First-principles data

AgHg2BS4 in Pmn21; an optimally tuned hybrid (PBE-based); tuned fraction of short-range exact exchange 23.9 %; WF spread Ω for the orbital used to tune the hybrid 2.21 Å²
wolframite-type scandium orthotantalate; DFT (r2SCAN); εs 22.4
CaPb2O3 in Pnma, #62; DFT (r2SCAN); volume 19.6 Å3/atom
barium bismuth oxide in Pm-3m, #221; DFT (r2SCAN); reflectance difference between polarizations at 633 nm 0 points; redness minus yellowness (a* − b*) 21